Relaxed structures from a DFT study of CHCHCH adsorbed on Al/Cu-terminated η2-CuAl(001) (axes b < c < a)

They can include metastable forms and reference structures, such as a clean host or a free molecule. Learned potentials proposed many of the starting structures, and made any amorphous part.

A slab (Al60C3Cu55H3), relaxed in rev-vdW-DF2 with the first 80 atoms held:
121
Lattice="11.861 0 0 -5.7262 10.3872 0 0 0 27.5" pbc="T T F"
Al 3.222 1.439 6
Cu 5.719 1.651 6.026
Al -0.295 3.516 6
Cu 2.202 3.728 6.026
Al 8.048 5.594 6
Cu -1.315 5.806 6.026
Al 4.531 7.671 6
Cu 7.028 7.883 6.026
Al 1.013 9.749 6
Cu 3.511 9.961 6.026
Al 8.217 1.863 6.053
Al 4.699 3.94 6.053
Al 1.182 6.018 6.053
Al -2.335 8.095 6.053
Al 6.008 10.173 6.053
Cu 1.074 1.818 7.314
Cu 9.417 3.895 7.314
Cu 5.9 5.973 7.314
Cu 2.382 8.05 7.314
Cu -1.135 10.128 7.314
Cu 10.333 1.429 7.399
Cu 6.815 3.507 7.399
Cu 3.298 5.584 7.399
Cu -0.219 7.662 7.399
Cu -3.737 9.739 7.399
Al 5.745 1.694 8.638
Al 2.228 3.772 8.638
Al -1.29 5.849 8.638
Al 7.054 7.926 8.638
Al 3.536 10.004 8.638
Al 2.954 0.985 8.86
Al -0.563 3.063 8.86
Al 7.78 5.14 8.86
Al 4.263 7.217 8.86
Al 0.745 9.295 8.86
Al 0.163 0.276 9.083
Al 8.507 2.353 9.083
Al 4.989 4.431 9.083
Al 1.472 6.508 9.083
Al -2.046 8.586 9.083
Cu 7.436 0.541 10.321
Cu 3.919 2.618 10.321
Cu 0.401 4.696 10.321
Cu -3.116 6.773 10.321
Cu 5.227 8.851 10.321
Cu 4.834 0.152 10.406
Cu 1.317 2.229 10.406
Cu -2.201 4.307 10.406
Cu 6.143 6.384 10.406
Cu 2.625 8.462 10.406
Al 9.552 0.107 11.668
Cu 0.189 0.319 11.694
Al 2.686 0.531 11.72
Al 6.035 2.185 11.668
Cu 8.532 2.397 11.694
Al -0.832 2.608 11.72
Al 2.517 4.262 11.668
Cu 5.015 4.474 11.694
Al 7.512 4.686 11.72
Al -1 6.34 11.668
Cu 1.497 6.551 11.694
Al 3.995 6.763 11.72
Al -4.518 8.417 11.668
Cu -2.02 8.629 11.694
Al 0.477 8.841 11.72
Cu 7.404 0.486 12.982
Cu 3.886 2.564 12.982
Cu 0.369 4.641 12.982
Cu -3.148 6.718 12.982
Cu 5.195 8.796 12.982
Cu 4.802 0.097 13.067
Cu 1.284 2.175 13.067
Cu -2.233 4.252 13.067
Cu 6.111 6.33 13.067
Cu 2.593 8.407 13.067
Al 0.214 0.362 14.305
Al 8.557 2.44 14.305
Al 5.04 4.517 14.305
Al 1.523 6.595 14.305
Al -1.995 8.672 14.305
Al 2.265 3.837 14.521
Al -1.248 5.918 14.537
Al 7.103 8.007 14.533
Al 3.604 10.03 14.548
Al 5.716 1.736 14.571
Al 7.829 5.215 14.722
Al 4.324 7.228 14.732
Al 2.945 1.056 14.763
Al -0.554 3.105 14.777
Al 0.778 9.306 14.787
Cu 7.637 0.884 15.895
Cu 6.744 3.417 15.898
Cu 3.207 5.426 16.049
Cu 10.166 1.297 16.133
Cu -0.307 7.519 16.096
Cu -3.784 9.602 16.093
Cu 4.207 3.061 16.221
Cu 0.62 5.101 16.184
Cu -2.853 7.208 16.192
Cu 5.499 9.302 16.204
Al 0.591 0.991 17.104
Al 5.409 5.134 17.099
Al 1.905 7.213 17.076
Al -1.547 9.369 17.135
Cu 7.852 5.246 17.218
Cu 4.335 7.381 17.217
Cu 3.118 1.165 17.278
Cu -0.567 3.166 17.299
Al 1.975 3.372 17.289
Al -1.596 5.358 17.272
Al 6.815 7.518 17.298
Cu 0.871 9.461 17.366
Al 3.346 9.681 17.41
Al 5.743 1.522 17.531
Al 8.593 2.795 17.492
C 7.201 2.003 18.892
C 2.099 9.944 18.991
C 7.658 0.825 19.556
H 7.015 2.852 19.57
H 2.321 9.147 19.715
H 7.892 0.915 20.631

A slab (Al60C3Cu55H3), relaxed in rev-vdW-DF2 with the first 80 atoms held:
121
Lattice="11.861 0 0 -5.7262 10.3872 0 0 0 27.5" pbc="T T F"
Al 3.222 1.439 6
Cu 5.719 1.651 6.026
Al -0.295 3.516 6
Cu 2.202 3.728 6.026
Al 8.048 5.594 6
Cu -1.315 5.806 6.026
Al 4.531 7.671 6
Cu 7.028 7.883 6.026
Al 1.013 9.749 6
Cu 3.511 9.961 6.026
Al 8.217 1.863 6.053
Al 4.699 3.94 6.053
Al 1.182 6.018 6.053
Al -2.335 8.095 6.053
Al 6.008 10.173 6.053
Cu 1.074 1.818 7.314
Cu 9.417 3.895 7.314
Cu 5.9 5.973 7.314
Cu 2.382 8.05 7.314
Cu -1.135 10.128 7.314
Cu 10.333 1.429 7.399
Cu 6.815 3.507 7.399
Cu 3.298 5.584 7.399
Cu -0.219 7.662 7.399
Cu -3.737 9.739 7.399
Al 5.745 1.694 8.638
Al 2.228 3.772 8.638
Al -1.29 5.849 8.638
Al 7.054 7.926 8.638
Al 3.536 10.004 8.638
Al 2.954 0.985 8.86
Al -0.563 3.063 8.86
Al 7.78 5.14 8.86
Al 4.263 7.217 8.86
Al 0.745 9.295 8.86
Al 0.163 0.276 9.083
Al 8.507 2.353 9.083
Al 4.989 4.431 9.083
Al 1.472 6.508 9.083
Al -2.046 8.586 9.083
Cu 7.436 0.541 10.321
Cu 3.919 2.618 10.321
Cu 0.401 4.696 10.321
Cu -3.116 6.773 10.321
Cu 5.227 8.851 10.321
Cu 4.834 0.152 10.406
Cu 1.317 2.229 10.406
Cu -2.201 4.307 10.406
Cu 6.143 6.384 10.406
Cu 2.625 8.462 10.406
Al 9.552 0.107 11.668
Cu 0.189 0.319 11.694
Al 2.686 0.531 11.72
Al 6.035 2.185 11.668
Cu 8.532 2.397 11.694
Al -0.832 2.608 11.72
Al 2.517 4.262 11.668
Cu 5.015 4.474 11.694
Al 7.512 4.686 11.72
Al -1 6.34 11.668
Cu 1.497 6.551 11.694
Al 3.995 6.763 11.72
Al -4.518 8.417 11.668
Cu -2.02 8.629 11.694
Al 0.477 8.841 11.72
Cu 7.404 0.486 12.982
Cu 3.886 2.564 12.982
Cu 0.369 4.641 12.982
Cu -3.148 6.718 12.982
Cu 5.195 8.796 12.982
Cu 4.802 0.097 13.067
Cu 1.284 2.175 13.067
Cu -2.233 4.252 13.067
Cu 6.111 6.33 13.067
Cu 2.593 8.407 13.067
Al 0.214 0.362 14.305
Al 8.557 2.44 14.305
Al 5.04 4.517 14.305
Al 1.523 6.595 14.305
Al -1.995 8.672 14.305
Al 5.792 1.775 14.533
Al 2.267 3.842 14.537
Al -1.251 5.913 14.522
Al 3.526 10.076 14.548
Al 7.105 7.921 14.571
Al 2.996 1.064 14.722
Al 0.725 9.353 14.733
Al -0.531 3.091 14.777
Al 7.846 5.166 14.763
Al 4.256 7.251 14.787
Cu 5.431 9.192 15.896
Cu -3.781 9.633 15.899
Cu -0.313 7.505 16.049
Cu 10.298 1.218 16.134
Cu 6.719 3.399 16.094
Cu 3.216 5.439 16.096
Cu 7.7 0.996 16.204
Cu 4.172 3.059 16.192
Cu 0.651 5.083 16.184
Cu -2.868 7.239 16.221
Al 8.927 3.073 17.104
Al 5.435 5.245 17.135
Al 1.88 7.227 17.075
Al -1.632 9.292 17.098
Cu 3.013 1.099 17.218
Cu 0.854 9.437 17.217
Al 5.503 1.288 17.298
Cu -0.471 3.109 17.299
Al 1.946 3.267 17.272
Al -1.518 5.435 17.289
Cu 7.858 5.37 17.278
Cu 4.348 7.407 17.364
Al 3.346 9.681 17.412
Al 0.508 0.563 17.493
Al 6.904 7.84 17.531
C 6.622 9.347 18.894
C 4.178 8.713 18.991
C 5.37 9.176 19.558
H -4.406 9.593 19.572
H 3.373 8.519 19.714
H 5.336 9.42 20.634

A slab (Al60C3Cu55H3), relaxed in rev-vdW-DF2 with the first 80 atoms held:
121
Lattice="11.861 0 0 -5.7262 10.3872 0 0 0 27.5" pbc="T T F"
Al 3.222 1.439 6
Cu 5.719 1.651 6.026
Al -0.295 3.516 6
Cu 2.202 3.728 6.026
Al 8.048 5.594 6
Cu -1.315 5.806 6.026
Al 4.531 7.671 6
Cu 7.028 7.883 6.026
Al 1.013 9.749 6
Cu 3.511 9.961 6.026
Al 8.217 1.863 6.053
Al 4.699 3.94 6.053
Al 1.182 6.018 6.053
Al -2.335 8.095 6.053
Al 6.008 10.173 6.053
Cu 1.074 1.818 7.314
Cu 9.417 3.895 7.314
Cu 5.9 5.973 7.314
Cu 2.382 8.05 7.314
Cu -1.135 10.128 7.314
Cu 10.333 1.429 7.399
Cu 6.815 3.507 7.399
Cu 3.298 5.584 7.399
Cu -0.219 7.662 7.399
Cu -3.737 9.739 7.399
Al 5.745 1.694 8.638
Al 2.228 3.772 8.638
Al -1.29 5.849 8.638
Al 7.054 7.926 8.638
Al 3.536 10.004 8.638
Al 2.954 0.985 8.86
Al -0.563 3.063 8.86
Al 7.78 5.14 8.86
Al 4.263 7.217 8.86
Al 0.745 9.295 8.86
Al 0.163 0.276 9.083
Al 8.507 2.353 9.083
Al 4.989 4.431 9.083
Al 1.472 6.508 9.083
Al -2.046 8.586 9.083
Cu 7.436 0.541 10.321
Cu 3.919 2.618 10.321
Cu 0.401 4.696 10.321
Cu -3.116 6.773 10.321
Cu 5.227 8.851 10.321
Cu 4.834 0.152 10.406
Cu 1.317 2.229 10.406
Cu -2.201 4.307 10.406
Cu 6.143 6.384 10.406
Cu 2.625 8.462 10.406
Al 9.552 0.107 11.668
Cu 0.189 0.319 11.694
Al 2.686 0.531 11.72
Al 6.035 2.185 11.668
Cu 8.532 2.397 11.694
Al -0.832 2.608 11.72
Al 2.517 4.262 11.668
Cu 5.015 4.474 11.694
Al 7.512 4.686 11.72
Al -1 6.34 11.668
Cu 1.497 6.551 11.694
Al 3.995 6.763 11.72
Al -4.518 8.417 11.668
Cu -2.02 8.629 11.694
Al 0.477 8.841 11.72
Cu 7.404 0.486 12.982
Cu 3.886 2.564 12.982
Cu 0.369 4.641 12.982
Cu -3.148 6.718 12.982
Cu 5.195 8.796 12.982
Cu 4.802 0.097 13.067
Cu 1.284 2.175 13.067
Cu -2.233 4.252 13.067
Cu 6.111 6.33 13.067
Cu 2.593 8.407 13.067
Al 0.214 0.362 14.305
Al 8.557 2.44 14.305
Al 5.04 4.517 14.305
Al 1.523 6.595 14.305
Al -1.995 8.672 14.305
Al 5.776 1.774 14.526
Al 2.277 3.846 14.539
Al -1.264 5.906 14.505
Al 7.13 7.996 14.491
Al 3.556 10.034 14.569
Al 2.984 1.038 14.754
Al -0.525 3.115 14.76
Al 7.799 5.193 14.757
Al 4.302 7.273 14.804
Al 0.772 9.358 14.81
Cu -0.313 7.508 15.98
Cu 5.498 9.264 16.045
Cu 10.264 1.298 16.058
Cu 6.727 3.366 16.082
Cu 0.631 5.095 16.14
Cu 3.196 5.478 16.107
Cu -3.809 9.594 16.07
Cu 7.689 0.952 16.192
Cu 4.18 3.064 16.2
Cu -2.855 7.198 16.168
Al 0.583 0.963 17.13
Al 8.922 3.065 17.133
Al 5.388 5.178 17.134
Al -1.591 9.278 17.088
Cu 3.062 1.125 17.258
Al 5.537 1.276 17.319
Cu -0.475 3.204 17.276
Al 1.996 3.376 17.314
Cu 7.858 5.299 17.261
Al -1.511 5.471 17.3
Cu 4.303 7.437 17.346
Al 6.817 7.556 17.254
Al 1.729 6.988 17.36
Cu 0.895 9.377 17.367
Al 3.454 9.855 17.435
C 1.377 8.098 18.964
C 3.797 8.694 18.99
H 0.491 7.919 19.583
C 2.596 8.325 19.632
H 4.69 8.793 19.616
H 2.615 8.199 20.728

A slab (Al60C3Cu55H3), relaxed in rev-vdW-DF2 with the first 80 atoms held:
121
Lattice="11.861 0 0 -5.7262 10.3872 0 0 0 27.5" pbc="T T F"
Al 3.222 1.439 6
Cu 5.719 1.651 6.026
Al -0.295 3.516 6
Cu 2.202 3.728 6.026
Al 8.048 5.594 6
Cu -1.315 5.806 6.026
Al 4.531 7.671 6
Cu 7.028 7.883 6.026
Al 1.013 9.749 6
Cu 3.511 9.961 6.026
Al 8.217 1.863 6.053
Al 4.699 3.94 6.053
Al 1.182 6.018 6.053
Al -2.335 8.095 6.053
Al 6.008 10.173 6.053
Cu 1.074 1.818 7.314
Cu 9.417 3.895 7.314
Cu 5.9 5.973 7.314
Cu 2.382 8.05 7.314
Cu -1.135 10.128 7.314
Cu 10.333 1.429 7.399
Cu 6.815 3.507 7.399
Cu 3.298 5.584 7.399
Cu -0.219 7.662 7.399
Cu -3.737 9.739 7.399
Al 5.745 1.694 8.638
Al 2.228 3.772 8.638
Al -1.29 5.849 8.638
Al 7.054 7.926 8.638
Al 3.536 10.004 8.638
Al 2.954 0.985 8.86
Al -0.563 3.063 8.86
Al 7.78 5.14 8.86
Al 4.263 7.217 8.86
Al 0.745 9.295 8.86
Al 0.163 0.276 9.083
Al 8.507 2.353 9.083
Al 4.989 4.431 9.083
Al 1.472 6.508 9.083
Al -2.046 8.586 9.083
Cu 7.436 0.541 10.321
Cu 3.919 2.618 10.321
Cu 0.401 4.696 10.321
Cu -3.116 6.773 10.321
Cu 5.227 8.851 10.321
Cu 4.834 0.152 10.406
Cu 1.317 2.229 10.406
Cu -2.201 4.307 10.406
Cu 6.143 6.384 10.406
Cu 2.625 8.462 10.406
Al 9.552 0.107 11.668
Cu 0.189 0.319 11.694
Al 2.686 0.531 11.72
Al 6.035 2.185 11.668
Cu 8.532 2.397 11.694
Al -0.832 2.608 11.72
Al 2.517 4.262 11.668
Cu 5.015 4.474 11.694
Al 7.512 4.686 11.72
Al -1 6.34 11.668
Cu 1.497 6.551 11.694
Al 3.995 6.763 11.72
Al -4.518 8.417 11.668
Cu -2.02 8.629 11.694
Al 0.477 8.841 11.72
Cu 7.404 0.486 12.982
Cu 3.886 2.564 12.982
Cu 0.369 4.641 12.982
Cu -3.148 6.718 12.982
Cu 5.195 8.796 12.982
Cu 4.802 0.097 13.067
Cu 1.284 2.175 13.067
Cu -2.233 4.252 13.067
Cu 6.111 6.33 13.067
Cu 2.593 8.407 13.067
Al 0.214 0.362 14.305
Al 8.557 2.44 14.305
Al 5.04 4.517 14.305
Al 1.523 6.595 14.305
Al -1.995 8.672 14.305
Al 5.798 1.766 14.54
Al 2.27 3.843 14.523
Al -1.252 5.929 14.541
Al 7.114 7.917 14.586
Al 3.499 10.051 14.588
Al 2.985 1.055 14.748
Al -0.516 3.123 14.748
Al 4.255 7.205 14.66
Al 7.844 5.159 14.756
Al 0.732 9.361 14.758
Cu 5.431 9.194 15.884
Cu 10.299 1.297 15.979
Cu -3.838 9.645 15.982
Cu 6.725 3.388 16.083
Cu 3.209 5.432 16.056
Cu -0.278 7.525 16.083
Cu 4.166 3.046 16.19
Cu 0.658 5.119 16.19
Cu 7.764 0.984 16.259
Cu -2.884 7.271 16.254
Al 8.934 3.088 17.095
Al 5.421 5.204 17.125
Al 1.943 7.259 17.126
Cu 4.353 7.37 17.124
Al -1.607 9.314 17.094
Cu 2.994 1.108 17.261
Al 5.526 1.309 17.308
Cu -0.474 3.158 17.26
Al 1.941 3.285 17.261
Cu 7.849 5.373 17.262
Al -1.521 5.471 17.31
Cu 0.919 9.467 17.264
Al 0.352 0.593 17.588
Al 6.791 7.814 17.576
Al 3.576 9.721 17.582
C 10.484 0.142 18.981
C -4.921 9.223 18.987
H 10.02 0.974 19.532
H -3.97 9.208 19.539
C 5.971 10.08 19.576
H 0.147 0.217 20.495
